a-SiO2 with an OH site density of 4.1 sites/nm², tetrakis(dimethylamido)zirconium adsorbed on a full inhibitor layer of (dimethylamino)trimethylsilane (bound by SiMe3(NMe2) + H* → SiC3H9* + C2H7N; 2.8 per nm²), less one molecule per cell,, 1.45 nm² cell | transition-state theory on r²SCAN+rVV10 (remark: not checked against measurements; one patch of a glass that a learned potential made; the slab has a lower form; with estimated vibrations) | Arrhenius E_des for intact molecular desorption at 250 °C: 0.66 eV | log10 of the pre-exponential for desorption of the adsorbed molecule without reaction, in s⁻¹, at 250 °C: 19.0 | log10 of the first-order rate constant for molecular desorption in s⁻¹ at 150 °C: 11.1 | log10 of the first-order rate constant for molecular desorption in s⁻¹ at 250 °C: 12.6